With r2SCAN+rVV10, we obtain for H2 adsorbed on amorphous HfO2 at an OH density of 6.7 per nm² with adsorbed Mo(cht)(CO)2*, formed by loss of CO from Mo(cht)(CO)3 (surface cell area 1.19 nm²) (remark: one patch of a glass that a learned potential made; the precursor's own reaction is doubtful; the reference surface relaxed to a lower form) a d_min(H_mol–H_surf) of 2.24 Å and a net molecular charge in the adsorbed state (Bader partitioning) of 0.00 e.
With transition-state theory on rev-vdW-DF2//r2SCAN+rVV10, we obtain for the reaction Si-H* + Hf(NEtMe)4 → Si-NEtMe* + HfH(NEtMe)3 (Hf(NEtMe)4 = tetrakis(ethylmethylamido)hafnium) on α-cristobalite SiO2(101) with 4.9 Si-H per nm² (1.63 nm² cell, gas at 10 Pa) (remark: this method missed its lab check on sticking probabilities; an unconfirmed saddle; with estimated vibrations) a lg(r_net / s⁻¹) per site, competing pathways excluded, T = 150 °C of -7.7, a lg(r_net / s⁻¹) per site, competing pathways excluded, T = 250 °C of -7.5, a lg(r_net / s⁻¹) per site, competing pathways excluded, T = 350 °C of -7.2 and a lg(r_net / s⁻¹) per site, competing pathways excluded, T = 450 °C of -7.1.
With transition-state theory on rev-vdW-DF2//r2SCAN+rVV10, we obtain for tricarbonyl(trimethylenemethane)ruthenium adsorbed on a full inhibitor layer of benzoic acid (bound by PhCOOH → C7H5O2* + ½ H2; 5.6 per nm²), less one molecule per cell, on bare TiN(100) (1.78 nm² cell, gas at 10 Pa) (remark: not checked against measurements; with estimated vibrations) a log10 θeq of the intact molecule at 250 °C, neglecting reactions of -11.3.